Calculated properties

Hg2Mg2Se3Te (space group P-4m2, #115), +1.6% biaxial strain in the (100) plane | HSE06 hybrid DFT | lattice constant c 12.33 Å | density 5.679 g/cm³ | mean distance to the nearest neighbour 2.658 Å | shortest distance from Hg to its first shell of neighbours 2.700 Å | longest distance from Hg to its first shell of neighbours 2.818 Å | strain normal to the (100) plane -1.382 %
InAlPSb (space group R3m, #160), +1.2% uniaxial strain along [1-100] | r2SCAN meta-GGA | lattice constant c 41.92 Å | density 4.430 g/cm³ | mean distance to the nearest neighbour 2.541 Å | shortest distance from Sb to its first shell of neighbours 2.638 Å | longest distance from Sb to its first shell of neighbours 2.818 Å | mean transverse strain -0.304 %
chalcopyrite copper gallium selenide, -1.6% uniaxial strain along [100] | HSE06 hybrid DFT | lattice constant c 11.18 Å | density 5.479 g/cm³ | mean distance to the nearest neighbour 2.428 Å | shortest distance from Se to its first shell of neighbours 2.426 Å | longest distance from Se to its first shell of neighbours 2.432 Å | mean transverse strain 0.586 % [expt.: unstrained CuGaSe2 (chalcopyrite, I-42d): a = 5.618, c = 11.01 Å (298 K), density = 5.56 g/cm³]
wurtzite zinc(II) sulfide, +1% biaxial strain in the (10-10) plane | r2SCAN meta-GGA | lattice constant c 6.307 Å | density 4.086 g/cm³ | mean distance to the nearest neighbour 2.339 Å | shortest distance from Zn to its first shell of neighbours 2.339 Å | longest distance from Zn to its first shell of neighbours 2.350 Å | strain normal to the (10-10) plane -0.821 % [expt.: unstrained ZnS (wurtzite 2H, P63mc): density = 4.09 g/cm³ (X-ray density); unstrained ZnS (wurtzite, P63mc): a = 3.82, c = 6.238 Å]
Si3C2Ge (space group I-4m2), -1.5% biaxial strain in the (100) plane | r2SCAN meta-GGA | lattice constant c 14.46 Å | density 3.840 g/cm³ | mean distance to the nearest neighbour 1.983 Å | shortest distance from Ge to its first shell of neighbours 2.271 Å | longest distance from Ge to its first shell of neighbours 2.291 Å | strain normal to the (100) plane 1.808 %
TlCdRhCl6 (space group P312, #149), -0.5% biaxial strain in the (10-10) plane | HSE06 hybrid DFT | lattice constant c 7.072 Å | density 4.006 g/cm³ | mean distance to the nearest neighbour 2.474 Å | shortest distance from Tl to its first shell of neighbours 3.230 Å | longest distance from Tl to its first shell of neighbours 3.247 Å | strain normal to the (10-10) plane 0.417 %
BaYZn2Ge2 (space group P-3m1, #164) | r2SCAN meta-GGA (remark: doubtful: two programs disagree under PBEsol) | lattice constant c 9.047 Å
stannite CCdTS (space group I-42m, #121), +2.4% uniaxial strain along [100] | r2SCAN meta-GGA | lattice constant c 10.79 Å | density 4.744 g/cm³ | mean distance to the nearest neighbour 2.360 Å | shortest distance from Cd to its first shell of neighbours 2.550 Å | longest distance from Cd to its first shell of neighbours 2.550 Å | mean transverse strain -0.961 % [expt.: unstrained Cu2CdSnS4 (I-42m): a = 5.586, c = 10.83 Å (298 K); unstrained Cu2CdSnS4 (tetragonal, I-42m): density = 4.766 g/cm³ (X-ray density)]
Ga3Al2N4P (space group R3m, #160), +1% biaxial strain in the (10-10) plane | r2SCAN meta-GGA | lattice constant c 41.15 Å | density 4.593 g/cm³ | mean distance to the nearest neighbour 1.966 Å | shortest distance from N to its first shell of neighbours 1.904 Å | longest distance from N to its first shell of neighbours 1.996 Å | strain normal to the (10-10) plane -0.675 %
Ga2NP (space group P3m1, #156), +2.4% biaxial strain in the (10-10) plane | DFT (PBEsol) | lattice constant c 5.982 Å | density 4.786 g/cm³ | mean distance to the nearest neighbour 2.075 Å | shortest distance from Ga to its first shell of neighbours 1.978 Å | longest distance from Ga to its first shell of neighbours 2.409 Å | strain normal to the (10-10) plane -1.702 %
Mn2RuC6P6 (space group P-31m) | r2SCAN meta-GGA (remark: not the ground state; doubtful: two programs disagree under PBEsol) | lattice constant c 6.771 Å
ditantalum silicide (space group P-3m1, #164), -3% biaxial strain in the (10-10) plane | r2SCAN meta-GGA | lattice constant c 5.268 Å | density 12.52 g/cm³ | mean distance to the nearest neighbour 2.514 Å | shortest distance from Ta to its first shell of neighbours 2.514 Å | longest distance from Ta to its first shell of neighbours 2.851 Å | strain normal to the (10-10) plane 4.651 % [expt.: unstrained Ta2Si (C16, I4/mcm): density = 13.5 g/cm³ (calculated from lattice constants)]
Y3Au2Ga (space group P4/mmm, #123), -0.75% uniaxial strain along [100] | r2SCAN meta-GGA | lattice constant c 10.86 Å | density 8.821 g/cm³ | mean distance to the nearest neighbour 3.089 Å | shortest distance from Ga to its first shell of neighbours 3.094 Å | longest distance from Ga to its first shell of neighbours 3.094 Å | mean transverse strain 0.246 %
Cu2Ga2Ge (space group P-3m1, #164) | r2SCAN meta-GGA (remark: doubtful: two programs disagree under PBEsol) | lattice constant c 5.218 Å
GeZr2S3Se3 (space group P3m1, #156), +0.75% biaxial strain in the (10-10) plane | r²SCAN+rVV10 | lattice constant c 18.11 Å | density 4.631 g/cm³ | mean distance to the nearest neighbour 2.563 Å | shortest distance from Se to its first shell of neighbours 2.563 Å | longest distance from Se to its first shell of neighbours 2.684 Å | strain normal to the (10-10) plane -0.262 %
AgAuN4Te2 (space group P-1) | r²SCAN+D3(BJ) (remark: doubtful) | lattice constant c 8.379 Å